We ran DFT (r2SCAN) on the (10-1) face of calcium bismuth copper sulfide CaBiCuS3 [P21/m] (Ca-terminated, with S beneath) and found that its mean of the two principal surface stresses (tension positive) is -0.8 N/m.
When the point defect La_Ca in calcium lanthanum niobium oxide Ca2LaNbO6 [Pc] (2a site at (0, 0.19, 0)) is calculated with hybrid DFT (HSE06) (remark: further charges may be stable), the (1+/0) thermodynamic transition level above the valence band edge is 4.39 eV and the (1+/0) thermodynamic transition level below the conduction band edge is 0.71 eV.